According to SevenNet-0 (machine-learned potential), Ge3Si3C2 (Pmm2) (at 4.5 GPa) (remark: doubtful: it relaxed to a cell whose proportions differ from the given one's by over 8%) has a volume per atom of 15 Å3/atom. At the DFT-PBEsol level, Hf4AgZn (P4/mmm) shows an electronic DOS in a window of about ±0.2 eV centered on the Fermi energy of 0.646 states/eV per atom, a Voigt–Reuss–Hill shear modulus of 56.86 GPa, a Hill Young's modulus E_H of 147.5 GPa, an elastic constant C11 of 192.1 GPa, an elastic constant C12 of 68.82 GPa and an elastic constant C13 of 104.0 GPa. At the DFT-PBEsol level, W2Nb3C5 (P-6m2) shows an elastic constant C33 of 818.1 GPa, an elastic constant C44 of 135.5 GPa, a ν_VRH of 0.275, a longitudinal wave velocity of the polycrystalline aggregate of 7.229 km/s, a polycrystalline transverse sound velocity of 4.030 km/s and a Debye temperature from elastic constants of 603.0 K. According to DFT-r2SCAN, Cu2ZnGeS3Te (Cm) has a lattice constant a of 7.785 Å, a lattice constant b of 7.657 Å, a lattice constant c of 6.695 Å, a density of 4.960 g/cm^3, an average nearest-neighbour interatomic distance of 2.326 Å and a β angle of the conventional unit cell of 124.9 deg. At the AM05 level, HfV3Ru4 (P4/mmm) (remark: doubtful: it includes the strain energy of another functional's geometry) shows a formation energy of -0.3 eV per atom. According to DFT-PBEsol, half-Heusler TiPtGe (F-43m) (+1% uniaxial deformation along [001]) has a computed direct band gap of 1.782 eV. According to PET-MAD-S 1.6 (machine-learned potential), Zn2HfO4 (Imma) has a volume per atom of 12 Å3/atom. At the HISS level, KMg2Cd2Bi3 (R-3m) shows a computed direct band gap of 0.269 eV. At the PET-OMat-S (machine-learned potential) level, Pd5Sn7 (I4mm) (uniaxial [100] strain of -4.5%, laterally clamped) shows a softest optical mode frequency at q = 0 (negative if unstable) of 51.98 cm-1. At the rev-vdW-DF2+SOC level, Ba2LaRuO6 (R-3) (remark: not the ground state) shows a magnetic moment of 0.3 μB per atom. At the PET-OMat-S (machine-learned potential) level, Mg2LaAg2 (I4/mmm) (remark: without LO-TO splitting) shows a highest-frequency Γ mode without LO–TO splitting of 258 cm-1. According to DFT-r2SCAN, PbSnTe2 (R3m) has a computed direct band gap of 1.218 eV. At the RS-DDH level, AlBAs2 (P-4m2) (+1% biaxial strain parallel to (001)) shows a computed energy band gap of 1.2 eV. According to DFT (LDA), Sb2Se2Te (R-3m) has a softest optical mode frequency at q = 0 (negative if unstable) of 58.86 cm-1. At the DFT (LDA) level, GeSbSe3 (R-3) (uniaxial [1-100] strain of +1%, laterally clamped) shows an E(ε) − E(0) of 0.537 meV/atom and a σ (uniaxial, tension positive) of 0.791 GPa. At the DFT-r2SCAN level, Mg2ScSn (P4/mmm) (+2.4% biaxial strain parallel to (001)) shows an electronic DOS in a window of about ±0.2 eV centered on the Fermi energy of 0.368 states/eV per atom, a mean Fermi speed of 6.578 10⁵ m/s, an E(ε) − E(0) of 10.75 meV/atom and a ⟨σ_∥⟩ (tension positive) of 3.168 GPa.